Relaxed structures from a DFT study of Si in place of Hf at the 180° domain wall on (010) in polar orthorhombic (Pca21) Hf0.5Zr0.5O2

They can include metastable forms and reference structures, such as a clean host or a free molecule. Learned potentials proposed many of the starting structures, and made any amorphous part.

The defect with the wall at one place (Hf35O144SiZr36), relaxed in r2SCAN+rVV10:
216
Lattice="5.0963 5.1984 0 -5.0963 5.1984 0 -0.0008 0.0003 45.0841" pbc="T T T"
O 1.216 3.759 0.005
O -1.313 4.046 0.004
O 3.783 4.046 0.004
O -3.882 6.269 0.012
O 1.215 6.269 0.012
O 1.216 8.957 0.005
Hf 0.006 2.524 1.2
Zr -2.517 5.283 1.219
Zr 2.58 5.283 1.219
Hf 0.006 7.722 1.2
O 1.744 1.913 2.22
O 1.744 7.112 2.22
O -0.795 5.977 2.253
O 4.301 5.976 2.253
O -0.884 3.411 2.781
O -3.43 4.475 2.828
O 1.666 4.476 2.828
O -0.884 8.61 2.781
Zr -2.604 2.745 3.862
Zr 2.493 2.745 3.862
Hf -0.06 5.057 3.874
Hf -0.06 10.255 3.874
O -1.302 1.403 4.856
O -3.864 6.396 4.852
O 1.233 6.396 4.852
O -1.302 6.601 4.856
O 1.235 3.807 5.229
O -1.295 3.988 5.227
O 3.802 3.988 5.227
O 1.235 9.006 5.229
Hf -0.032 2.433 6.201
Zr -2.581 5.35 6.211
Zr 2.515 5.35 6.211
Hf -0.032 7.631 6.201
O 1.807 1.927 7.177
O -0.727 5.896 7.202
O 4.369 5.896 7.202
O 1.807 7.126 7.176
O -0.732 3.297 7.889
O -3.288 4.52 7.916
O 1.809 4.52 7.916
O -0.732 8.495 7.889
Zr -2.575 2.744 8.881
Zr 2.521 2.744 8.881
Hf -0.03 5.018 8.886
Hf -0.03 10.216 8.886
O -1.287 1.357 9.845
O -3.849 6.401 9.842
O 1.247 6.401 9.841
O -1.287 6.556 9.845
O 1.248 3.802 10.253
O -1.283 3.953 10.252
O 3.813 3.954 10.252
O 1.248 9.001 10.253
Hf -0.019 2.407 11.2
Zr -2.568 5.337 11.211
Zr 2.528 5.337 11.21
Hf -0.02 7.606 11.2
O 1.831 1.912 12.174
O -0.702 5.871 12.197
O 4.393 5.873 12.2
O 1.831 7.111 12.172
O -0.698 3.27 12.899
O -3.254 4.506 12.925
O 1.841 4.507 12.925
O -0.7 8.469 12.898
Zr -2.551 2.724 13.883
Zr 2.545 2.727 13.882
Hf -0.006 4.998 13.886
Hf -0.006 10.194 13.888
O -3.828 6.381 14.845
O 1.27 6.381 14.843
O -1.264 6.537 14.843
O -1.263 1.336 14.852
O 1.269 3.781 15.254
O -1.26 3.933 15.253
O 3.836 3.939 15.255
O 1.27 8.978 15.25
Hf 0.003 2.39 16.201
Zr -2.544 5.316 16.21
Zr 2.543 5.317 16.214
Hf 0 7.587 16.205
O 1.838 1.881 17.184
O -0.69 5.854 17.2
O 4.379 5.878 17.234
O 1.837 7.084 17.187
O -0.674 3.253 17.899
O -3.242 4.468 17.904
O 1.862 4.479 17.92
O -0.692 8.456 17.89
Zr -2.498 2.695 18.88
Zr 2.561 2.7 18.887
Hf 0.027 4.99 18.894
Hf 0.031 10.173 18.876
O -3.798 6.332 19.844
O 1.319 6.341 19.868
O -1.222 6.542 19.856
O -1.213 1.34 19.961
O 1.284 3.743 20.241
O -1.238 3.965 20.233
O 1.302 8.925 20.206
O 3.869 3.948 20.25
Zr -2.558 5.288 21.219
Zr 2.596 5.291 21.246
Hf 0.024 7.605 21.195
Hf 0.025 2.388 21.272
O 1.826 1.897 22.137
O 1.757 7.013 22.227
O -0.871 6.018 22.322
O 4.382 5.862 22.527
O -0.857 3.345 22.788
O -3.511 4.519 22.807
O 1.711 4.459 22.811
O -0.642 8.566 22.868
Si 0.108 10.055 23.729
Zr 2.613 2.725 23.777
Hf 0.013 5.055 23.828
Zr -2.544 2.68 23.863
O -4.204 6.106 24.74
O 3.869 4.359 24.883
O 1.223 3.598 25.038
O -1.396 4.233 25.029
O 1.033 6.333 25.02
O 1.129 8.863 24.96
O -1.562 6.766 25.148
O 3.478 6.844 25.308
Zr -2.861 5.228 26.187
Zr 2.435 5.191 26.197
Hf -0.175 7.918 26.223
Hf -0.221 2.773 26.264
O 3.228 3.428 27.19
O -1.873 3.466 27.313
O 0.684 4.46 27.27
O 0.633 9.624 27.265
O 0.849 1.747 27.632
O -1.775 6.034 27.776
O 3.315 6.017 27.847
O 0.773 7.034 27.766
Hf -0.097 5.387 28.845
Zr -2.616 7.704 28.82
Hf -0.086 0.182 28.871
Zr 2.462 7.706 28.874
O 1.164 3.822 29.842
O 3.731 4.045 29.837
O -1.364 4.064 29.882
O 1.161 9.036 29.861
O 1.161 1.258 30.169
O -1.366 1.438 30.237
O 1.149 6.438 30.218
O -1.383 6.651 30.208
Hf -0.092 2.807 31.2
Zr -2.653 5.098 31.206
Zr 2.448 5.081 31.199
Hf -0.099 7.989 31.201
O -1.926 3.312 32.182
O 3.172 3.306 32.171
O 0.623 4.523 32.205
O 0.607 9.728 32.193
O 0.636 1.915 32.868
O -1.903 5.904 32.903
O 3.181 5.898 32.906
O 0.622 7.124 32.883
Hf -0.077 0.196 33.881
Hf -0.072 5.395 33.885
Zr -2.62 7.669 33.872
Zr 2.475 7.668 33.871
O 1.189 3.846 34.841
O -1.341 4.007 34.842
O 3.755 4.005 34.839
O 1.188 9.047 34.838
O 1.189 1.247 35.239
O -1.343 1.407 35.244
O 1.189 6.444 35.245
O -1.345 6.605 35.246
Hf -0.066 2.786 36.2
Zr -2.618 5.062 36.204
Zr 2.48 5.061 36.205
Hf -0.065 7.984 36.2
O -1.903 3.286 37.176
O 3.195 3.286 37.176
O 0.64 4.505 37.203
O 0.638 9.704 37.202
O 0.631 1.907 37.886
O -1.904 5.877 37.912
O 3.193 5.878 37.912
O 0.63 7.107 37.888
Hf -0.067 0.173 38.884
Hf -0.067 5.371 38.884
Zr -2.614 7.653 38.874
Zr 2.482 7.653 38.874
O 1.198 3.816 39.865
O -1.332 3.997 39.862
O 3.764 3.997 39.862
O 1.197 9.015 39.865
O -1.333 1.41 40.238
O -3.896 6.401 40.233
O 1.201 6.401 40.234
O -1.334 6.608 40.238
Hf -0.04 2.747 41.211
Zr -2.592 5.059 41.223
Zr 2.504 5.059 41.223
Hf -0.04 7.946 41.211
O -1.76 3.333 42.265
O 0.79 4.388 42.313
O -1.76 8.531 42.265
O 0.79 9.587 42.313
O 0.693 1.826 42.835
O 0.692 7.024 42.835
O -1.847 5.893 42.869
O 3.249 5.893 42.869
Zr 2.411 2.522 43.864
Hf -0.111 5.28 43.884
Hf 4.986 5.28 43.884
Zr 2.411 7.721 43.864
O -1.324 1.536 45.076
O -1.323 6.735 45.076

The defect with the wall at one place (Hf35O144SiZr36), relaxed in r2SCAN+rVV10:
216
Lattice="5.0963 5.1984 0 -5.0963 5.1984 0 -0.0008 0.0003 45.0841" pbc="T T T"
O -1.289 4.044 0.007
O 3.807 4.044 0.007
O -3.863 6.266 0.011
O 1.233 6.266 0.011
Hf 0.023 2.529 1.191
Zr -2.491 5.289 1.212
Zr 2.605 5.289 1.212
Hf 0.023 7.727 1.191
O -0.774 0.791 2.248
O 1.769 1.929 2.212
O -0.774 5.99 2.248
O 1.769 7.128 2.212
O -0.856 3.425 2.778
O -3.405 4.493 2.825
O 1.691 4.493 2.825
O -0.856 8.623 2.778
Zr -2.58 2.762 3.853
Zr 2.516 2.762 3.853
Hf -0.035 5.074 3.869
Hf -0.035 10.273 3.869
O -3.841 6.417 4.846
O 1.255 6.417 4.846
O -1.278 1.422 4.851
O -1.278 6.621 4.851
O 1.26 3.828 5.223
O -1.271 4.008 5.222
O 3.826 4.008 5.222
O 1.26 9.027 5.223
Hf -0.008 2.457 6.195
Zr -2.556 5.374 6.202
Zr 2.54 5.374 6.203
Hf -0.008 7.655 6.195
O -0.704 0.724 7.197
O 1.832 1.953 7.171
O -0.703 5.922 7.197
O 1.833 7.152 7.171
O -0.705 3.325 7.885
O -3.262 4.549 7.911
O 1.834 4.549 7.911
O -0.705 8.523 7.885
Zr -2.551 2.775 8.873
Zr 2.545 2.775 8.873
Hf -0.004 5.048 8.88
Hf -0.004 10.247 8.88
O -1.262 1.39 9.84
O -3.825 6.434 9.837
O 1.271 6.434 9.836
O -1.262 6.589 9.839
O 1.274 3.836 10.248
O -1.258 3.987 10.247
O 3.838 3.988 10.247
O 1.274 9.035 10.248
Hf 0.005 2.443 11.195
Zr -2.543 5.373 11.203
Zr 2.553 5.374 11.202
Hf 0.005 7.642 11.194
O -0.679 0.713 12.195
O 1.857 1.951 12.168
O -0.677 5.911 12.192
O 1.857 7.15 12.167
O -0.671 3.311 12.894
O -3.229 4.548 12.92
O 1.867 4.549 12.92
O -0.672 8.51 12.893
Zr -2.527 2.768 13.875
Zr 2.57 2.771 13.875
Hf 0.019 5.041 13.881
Hf 0.019 10.237 13.882
O -1.238 1.381 14.845
O -3.804 6.428 14.84
O 1.294 6.429 14.838
O -1.24 6.583 14.838
O 1.294 3.828 15.249
O -1.236 3.979 15.247
O 1.296 9.026 15.247
O 3.86 3.985 15.251
Hf 0.026 2.438 16.193
Zr -2.519 5.365 16.202
Zr 2.568 5.368 16.207
Hf 0.026 7.636 16.201
O -0.69 0.729 17.228
O 1.861 1.932 17.179
O -0.663 5.904 17.191
O 1.869 7.14 17.179
O -0.652 3.305 17.894
O -3.216 4.527 17.906
O 1.884 4.533 17.912
O -0.66 8.508 17.89
Zr -2.475 2.758 18.875
Zr 2.58 2.758 18.878
Hf 0.044 5.038 18.885
Hf 0.055 10.233 18.875
O 1.336 6.404 19.846
O -1.207 6.591 19.838
O -3.777 6.396 19.851
O -1.188 1.4 19.953
O 1.305 3.803 20.231
O -1.216 4.019 20.236
O 3.887 4.003 20.243
O 1.326 8.997 20.215
Zr -2.53 5.355 21.222
Zr 2.611 5.36 21.225
Hf 0.05 7.651 21.165
Hf 0.051 2.446 21.278
O 1.868 1.974 22.143
O 1.81 7.101 22.184
O -0.811 6.062 22.286
O -0.663 0.727 22.507
O -0.845 3.4 22.8
O 1.707 4.538 22.784
O -0.58 8.641 22.84
O -3.452 4.614 22.857
Si 0.116 10.106 23.725
Zr -2.555 2.756 23.849
Zr 2.677 2.866 23.75
Hf -0.003 5.088 23.835
O 0.871 0.953 24.793
O 3.852 4.476 24.818
O 1.106 6.341 24.953
O -1.475 6.822 25.022
O 1.107 8.91 24.979
O 1.265 3.647 25.053
O -1.349 4.259 25.108
O -1.619 1.762 25.296
Zr -2.824 5.311 26.142
Zr 2.506 5.269 26.225
Hf -0.111 2.668 26.26
Hf -0.062 7.779 26.263
O -1.495 8.796 27.284
O 1.176 1.566 27.424
O -4.01 4.183 27.424
O 1.124 4.219 27.459
O -1.402 6.223 27.513
O 1.167 6.777 27.529
O -1.356 3.599 27.573
O 3.707 6.189 27.659
Zr 2.506 2.579 28.713
Hf -0.1 5.211 28.731
Hf -0.018 0.026 28.788
Zr 2.532 7.724 28.805
O 3.753 4.082 29.846
O 1.2 3.672 29.915
O 1.202 8.88 29.913
O -1.335 4.112 29.977
O -3.97 6.335 30.048
O 1.101 6.304 30.095
O -1.436 6.675 30.085
O -1.421 1.45 30.185
Hf -0.11 2.732 31.207
Zr -2.683 5.09 31.215
Zr 2.424 5.065 31.188
Hf -0.113 7.886 31.178
O -1.88 3.302 32.222
O 3.218 3.285 32.172
O 0.671 4.437 32.234
O 0.636 9.642 32.199
O 0.73 1.813 32.8
O -1.817 5.901 32.847
O 0.705 7.033 32.818
O 3.248 5.88 32.864
Zr -2.595 7.64 33.849
Hf -0.057 0.139 33.859
Hf -0.048 5.342 33.872
Zr 2.495 7.629 33.859
O 1.207 3.791 34.841
O -1.324 3.982 34.846
O 3.769 3.975 34.836
O 1.203 8.994 34.834
O -1.326 1.373 35.227
O -3.893 6.398 35.212
O 1.201 6.395 35.229
O -1.331 6.577 35.223
Hf -0.05 2.744 36.191
Zr -2.603 5.032 36.195
Zr 2.497 5.026 36.199
Hf -0.05 7.943 36.191
O -1.879 3.255 37.173
O 0.664 4.465 37.201
O -1.875 8.454 37.173
O 0.66 9.666 37.196
O 0.662 1.869 37.873
O -1.876 5.849 37.899
O 3.219 5.849 37.901
O 0.658 7.071 37.876
Hf -0.045 0.141 38.873
Hf -0.045 5.34 38.873
Zr -2.593 7.624 38.865
Zr 2.503 7.625 38.865
O 1.22 3.787 39.86
O -1.311 3.972 39.858
O 3.786 3.972 39.858
O 1.22 8.987 39.859
O -1.312 1.385 40.229
O -3.876 6.372 40.225
O 1.22 6.372 40.226
O -1.313 6.584 40.23
Hf -0.019 2.723 41.201
Zr -2.57 5.037 41.218
Zr 2.527 5.037 41.217
Hf -0.019 7.922 41.2
O -1.733 3.314 42.261
O 0.815 4.363 42.31
O -1.733 8.512 42.261
O 0.815 9.562 42.31
O 0.719 1.803 42.824
O 0.719 7.001 42.825
O -1.824 5.873 42.863
O 3.272 5.874 42.863
Zr 2.427 2.513 43.854
Hf -0.085 5.268 43.877
Hf 5.011 5.268 43.877
Zr 2.427 7.711 43.854
O -1.301 1.534 45.065
O 1.238 3.756 45.078
O -1.301 6.733 45.065
O 1.238 8.955 45.078
